First-principles data

Formula & Space group & System & Method & Remark & Maximum zone-center phonon frequency (no LO-TO splitting) [cm⁻¹] \\
\hline
Ba₄Pt & #221 & - & PBEsol & without LO-TO splitting & 98 \\
Mg₃N₄SnSr & #8 & ε_biax = +1.5% in the (001) plane & HSE06 & without LO-TO splitting & 729 \\